| formula | space group | system | method | remark | result |
|---|---|---|---|---|---|
| Pb3Ti2SnO9 | Pmm2 | S substituting for O (site 6 of 6), 1 in 18 | vdW-DF-cx | - | calculated widest gap in the density of states around EF 1.084 eV; calculated energy separation between the highest filled and lowest empty states 1.084 eV |
| monoclinic HgN2 (mercury nitride) | C2/m | (010) slab, slab thickness = 8.7 Å | HSE03 | doubtful: it includes the strain energy of another functional's geometry | surface energy -0.02 J m⁻² |